Computed values

| Formula | Symmetry | System | Theory | Remark | ²⁹Si Fermi contact term [MHz] | Anisotropic ²⁹Si hyperfine constant b (A∥ = a + 2b) [MHz] |
|---|---|---|---|---|---|---|
| alpha-quartz SiO$_{2}$ | - | C$_\text{O}$–C$_\text{O}$ center, charge -1, spin 1/2, about C1 symmetry, nucleus: Si with 3 O at 1.63 to 1.66 Å and 1 C at 1.81 Å, 1.81 Å from the atom with the most spin | PBEsol on HSE06 geometries | the isotropic part lacks core polarization | 8.52 | -4.72 |
| beta-Si$_{3}$N$_{4}$ | - | V$_\text{N}$–Ti$_\text{Si}$ center, charge -2, spin 1/2, on the N site with 3 Si at a mean 1.74 Å, about Cs symmetry, nucleus: Si with 3 N at 1.78 to 1.81 Å, 2.57 Å from the atom with the most spin, mean of 2 alike | r2SCAN on HSE06 geometries | the isotropic part lacks core polarization | 78.2 | -3.05 |
| diamond cubic Si | Fd$\bar{3}$m, no. 227 | Pt$_\text{Si}$, charge -1, spin 1/2, about C1 symmetry, nucleus: Si with 4 Si at 2.35 to 2.36 Å, 3.73 Å from the atom with the most spin | PBEsol on HSE06 geometries | not the lowest state that a search found; the ground state is unsure; the isotropic part lacks core polarization | -20.3 | -2.25 |
| 4H-SiC | P63mc | vacancy of Si next to interstitial F, 4H polytype, charge 0, spin 3/2, on the hexagonal site of Si, about Cs symmetry, nucleus: Si with 4 C at 1.83 to 1.90 Å, 1.83 Å from the atom with the most spin, mean of 4 alike | HSE06 | a state with opposed spins is lower; not HSE06's ground state; the isotropic part lacks core polarization | 11.8 | 0.17 |